crystal  functional  result
Ir Σ3(112) GB with interstitial H (site 1) and substitutional Si (small-volume site)  PET-MAD (a learned potential, grain ang: 16, relaxed ang: 12)  segregation energy per defect -0.289 eV; excess volume 0.979 Å
(112̄1) grain boundary of Ru interstitially co-doped with O at site 1 and C at site 3  PET-MAD (a learned potential)  segregation energy per defect -0.188 eV; excess volume 0.691 Å
a Σ11(113) grain boundary in Cu with O in hole 1 and O in hole 2, in a 2-fold cell  PET-MAD (a learned potential, grain ang: 16, relaxed ang: 12)  segregation energy per defect -0.654 eV; boundary energy -0.641 J/m²; excess volume 0.882 Å
a Σ3(111) grain boundary in Cu with S for its tight atom  PET-MAD (a learned potential)  segregation energy per defect 0.794 eV; boundary energy 2.33 J/m²; excess volume 2.62 Å
a (11-22) grain boundary in Ru with C in hole 1  PET-MAD (a learned potential)  segregation energy per defect -0.998 eV; boundary energy -0.139 J/m²; excess volume 0.279 Å
Σ11(332) grain boundary in Cu with C in hole 1 and S in hole 2 and C for its roomy atom and S for its tight atom  PET-MAD (a learned potential)  segregation energy per defect -0.678 eV; boundary energy -0.683 J/m²; excess volume 1.91 Å
second structural variant of the Σ9(114) boundary in molybdenum with oxygen occupying interstice 1  PET-MAD (a learned potential)  segregation energy per defect -2.14 eV; boundary energy 0.571 J/m²; excess volume 0.510 Å
Σ3(111) grain boundary in Mo with C at interstitial site 1  PET-MAD (a learned potential)  segregation energy per defect -1.60 eV; excess volume 0.364 Å
Σ5(210) grain boundary of Ir doped interstitially with Si at site 1  r²SCAN  segregation energy per defect -1.42 eV; boundary energy 0.246 J/m²; excess volume 0.903 Å; specific resistance 0.636 fΩ m²
W Σ3(112) with substitutional S at the expanded GB site  PET-MAD (a learned potential)  segregation energy per defect -1.34 eV; excess volume 1.09 Å
a Σ11(113) grain boundary in Cu with O in hole 1 and C for its roomy atom  PET-MAD (a learned potential)  segregation energy per defect -0.859 eV; boundary energy -2.26 J/m²; excess volume 2.26 Å
Σ3(112) GB of W with P_i at site 1 and S_W at the loose site (3× cell)  PET-MAD (a learned potential)  segregation energy per defect -1.28 eV; excess volume 0.750 Å
(202̄3) grain boundary in Ru with interstitial O at site 1  r²SCAN  segregation energy per defect -2.59 eV; boundary energy 0.391 J/m²; excess volume 0.412 Å; specific resistance 0.7408 fΩ m²
Σ13(510) grain boundary in Mo with vacancies at both the loose site and the tight site  PET-MAD (a learned potential)  segregation energy per defect -2.64 eV; boundary energy 1.69 J/m²; excess volume 0.154 Å
Σ11(113) CSL boundary in Ir with P occupying interstice 1 in a 2-fold enlarged cell  PET-MAD (a learned potential)  segregation energy per defect -0.266 eV; boundary energy 0.278 J/m²; excess volume 0.672 Å
Cu Σ5(210) GB (×2 cell) + C_i (site 1) + Cu vacancy (loose site)  PET-MAD (a learned potential)  segregation energy per defect -0.402 eV; boundary energy 1.19 J/m²; excess volume 0.761 Å
Σ17(410) copper grain boundary with the atoms at its large-volume site and its small-volume site removed  r2SCAN (relaxing)  segregation energy per defect -0.337 eV; excess volume 0.871 Å; specific resistance 0.2663 fΩ m²
a Σ3(111) grain boundary in Cu with Si for its roomy atom and its tight atom taken out, in a 2-fold cell  PET-MAD (a learned potential)  segregation energy per defect -0.0202 eV; boundary energy 1.69 J/m²; excess volume 1.85 Å
Σ5(310) grain boundary of Mo doped interstitially with S at site 1  PET-MAD (a learned potential)  segregation energy per defect -2.58 eV; excess volume 0.748 Å
Σ5(310) GB in W with Cl substituted at the compressed site  PET-MAD (a learned potential)  segregation energy per defect -2.41 eV; boundary energy -0.279 J/m²; excess volume 1.50 Å
second variant of the (112̄1) ruthenium grain boundary with one atom removed from the large-volume site and one from the small-volume site in a 3-fold cell  PET-MAD (a learned potential)  segregation energy per defect -0.158 eV; boundary energy 1.47 J/m²; excess volume 0.289 Å
S-substituted (101̄1) grain boundary of Ru (large-volume site)  r2SCAN (relaxing)  segregation energy per defect -0.546 eV; boundary energy -0.0707 J/m²; excess volume 1.17 Å; specific resistance 0.5997 fΩ m²
a Σ3(111) grain boundary in W with B in hole 1  r2SCAN (on a learned potential's structure, coarse mesh)  segregation energy per defect -2.94 eV; boundary energy -0.0162 J/m²
Σ11(113) grain boundary in Rh with B at interstitial site 1 and H at interstitial site 2  PET-MAD (a learned potential, grain ang: 16, relaxed ang: 12)  segregation energy per defect -0.404 eV; boundary energy -0.652 J/m²; excess volume 0.680 Å
a Σ5(210) grain boundary in Rh with B in hole 1  PET-MAD (a learned potential)  segregation energy per defect -1.11 eV; excess volume 0.549 Å
a Σ5(310) grain boundary in W with Si in hole 1 and Si for its roomy atom, in a 2-fold cell  PET-MAD (a learned potential)  segregation energy per defect -1.41 eV; excess volume 0.953 Å
second structural variant of the Σ9(114) boundary in cobalt with one fluorine atom in interstice 1 and another in interstice 3  r²SCAN  segregation energy per defect -2.05 eV; boundary energy -1.34 J/m²; excess volume 0.984 Å
a (10-15) grain boundary in Ru with S in hole 1 and C in hole 3 and S for its roomy atom  PET-MAD (a learned potential)  segregation energy per defect -1.08 eV; boundary energy 0.116 J/m²; excess volume 0.993 Å
(202̄1) grain boundary of Ru interstitially co-doped with F at site 1 and C at site 3  PET-MAD (a learned potential)  segregation energy per defect -1.24 eV; excess volume 0.659 Å
Σ19(331) grain boundary in Rh with F for its roomy atom and F for its tight atom  PET-MAD (a learned potential)  segregation energy per defect -2.12 eV; boundary energy -3.10 J/m²; excess volume 1.64 Å
Σ11(113) Ir GB with C inserted interstitially at position 1  r²SCAN  segregation energy per defect -0.527 eV; boundary energy -0.0905 J/m²; excess volume 0.568 Å; specific resistance 0.5406 fΩ m²
a Σ11(113) grain boundary in Rh with P in hole 1  PET-MAD (a learned potential, grain ang: 18, relaxed ang: 12)  segregation energy per defect -1.09 eV; boundary energy -1.02 J/m²; excess volume 1.02 Å